DFT results

* bare W(110) surface, MoOCl4 adsorbed on a full inhibitor layer of butanethiol (bound by BuSH → C4H9S* + ½ H2; 6.1 per nm²), simulation cell cross-section 1.48 nm²: transition-state theory on rev-vdW-DF2//r2SCAN+rVV10 (remark: not checked against measurements; each molecule is taken to wait as the bound ion; the adsorbed precursor is ionized, so this holds only at about one per cell; with estimated vibrations) Arrhenius activation energy of molecular desorption (400 °C) 1.40 eV, log10 of the rate constant of molecular desorption in s⁻¹ (250 °C) 3.1, log10 of the rate constant of molecular desorption in s⁻¹ (400 °C) 6.1, log10 of the rate constant of molecular desorption in s⁻¹ (550 °C) 8.0
* Ru(0001), with a quarter layer of O in hcp hollows (2×2), reaction [C4H9S]* + Ru(EtCp)2 → EtCp* + [C4H9S]Ru(EtCp) (Ru(EtCp)2 = bis(ethylcyclopentadienyl)ruthenium) at a full inhibitor layer of butanethiol (bound by BuSH → C4H9S* + ½ H2; 5.7 per nm²), 1.76 nm² cell, gas at 10 Pa: transition-state theory on optB88-vdW//r2SCAN+rVV10 (remark: not checked against measurements; a surface atom is drawn up, over an unknown barrier; from a constrained structure, not a true saddle; with estimated vibrations) log10 of the rate constant of the reaction from the adsorbed state in s⁻¹ (250 °C) -57.7
* amorphous HfO2 with 6.7 OH per nm², reaction O-[C3H9Si]* + InMe3 → O-InMe2* + [C3H9Si]Me (InMe3 = trimethylindium) at a full inhibitor layer of (dimethylamino)trimethylsilane (bound by SiMe3(NMe2) + H* → SiC3H9* + C2H7N; 2.5 per nm²), 1.19 nm² cell: r2SCAN+rVV10 (remark: not checked against measurements; from a constrained structure, not a true saddle; one patch of a glass that a learned potential made) transition-state energy (relative to the separated reactants) 0.97 eV, activation barrier (from the adsorbed state) 1.73 eV
* bare Cu(111) surface, bis(ethylcyclopentadienyl)ruthenium adsorbed on a full inhibitor layer of 1,2-ethanedithiol (bound by ethanedithiol → C2H5S2* + ½ H2; 6.1 per nm²), simulation cell cross-section 1.48 nm²: r2SCAN+rVV10 shortest distance from the molecule's C to an inhibitor's H 2.44 Å, height of the precursor's Ru above the undisturbed layer's top heavy atom 3.6 Å, net Bader charge of the adsorbed molecule 0.00 e